First-principles data

Formula; Symmetry; System; Theory; Remark; Result
ThPt2Ge2; P4/nmm; -1% biaxial strain in the (001) plane; r²SCAN; doubtful; E_strain 1.821 meV/atom
Ag₂CeAs₂; P3̄m1; (101̄0) biaxial strain, ε = -0.5%; GGA-PBE; -; "E_strain 0.541 meV/atom; average in-plane normal stress (+ tensile, − compressive) -0.664 GPa"
MgZn₂O₃; I4̄m2; (001) biaxial strain, ε = -2.4%; rigid-ion Morse (force field); -; "E_strain 3.591 meV/atom; average in-plane normal stress (+ tensile, − compressive) -2.148 GPa"
InAlNSb; R3m; [0001]–[11̄00] shear strain: +3%; PET-OMAD-S (machine-learned potential); -; "E_strain 1.527 meV/atom; shearing stress 0.740 GPa"
AlTaO4; Cmc21; +1.5% uniaxial strain along [001]; GGA-PBE; -; "E_strain 0.835 meV/atom; longitudinal stress in uniaxial tension (+) or compression (−) 1.472 GPa"
CdHgSSe; R3m; +2.4% uniaxial deformation along [0001], cell otherwise fixed; Stillinger-Weber (force field); -; "E_strain 4.689 meV/atom; longitudinal stress in uniaxial tension (+) or compression (−) 2.348 GPa"
TiNbAlC; P6̄m2; (0001) biaxial strain, ε_∥ = +1%, ε_⊥ = 0; PET-MAD-S 1.6 (machine-learned potential); -; "E_strain 3.265 meV/atom; average in-plane normal stress (+ tensile, − compressive) 3.628 GPa"
lonsdaleite germanium; -; (101̄0) biaxial strain, ε = +1.2%; GGA-PBEsol; -; "E_strain 3.311 meV/atom; average in-plane normal stress (+ tensile, − compressive) 1.871 GPa"
HgZnS2; Cm; +1.6% biaxial strain in the (001) plane, other dimensions held; PET-MAD-S 1.6+D3(BJ) (machine-learned potential); -; "E_strain 5.096 meV/atom; average in-plane normal stress (+ tensile, − compressive) 2.196 GPa"
Cd₂SSe; P4̄m2; [100]–[001] shear strain: +1.2%; MACE-MPA-0 (machine-learned potential); -; "E_strain 0.262 meV/atom; shearing stress 0.249 GPa"
Cd₃SSeTe; P3m1; (0001) biaxial strain, ε = -1.5%; r²SCAN; -; "E_strain 3.996 meV/atom; average in-plane normal stress (+ tensile, − compressive) -1.298 GPa"
barium hexaboride; Pm3̄m; (110) biaxial strain, ε = -2.4%; PET-OMAD-S+D3(BJ) (machine-learned potential); -; "E_strain 14.73 meV/atom; average in-plane normal stress (+ tensile, − compressive) -9.556 GPa"
Ca₂CrO₄; I4/mmm; (001) biaxial strain, ε = +1.5%; MACE-MPA-0 (machine-learned potential); -; "E_strain 3.461 meV/atom; average in-plane normal stress (+ tensile, − compressive) 2.916 GPa"
rutile magnesium fluoride; P4₂/mnm; +1.6% uniaxial deformation along [110], cell otherwise fixed; PET-OMAD-S (machine-learned potential); -; "E_strain 1.733 meV/atom; longitudinal stress in uniaxial tension (+) or compression (−) 3.063 GPa"
nickel monoaluminide; R3̄m; +1.6% [11̄00] uniaxial strain; MACE-MPA-0 (machine-learned potential); -; "E_strain 1.306 meV/atom; longitudinal stress in uniaxial tension (+) or compression (−) 2.122 GPa"
In₆P₅Sb; Cm; -1% [100] uniaxial strain; PET-OMAD-S (machine-learned potential); -; "E_strain 0.410 meV/atom; longitudinal stress in uniaxial tension (+) or compression (−) -0.486 GPa"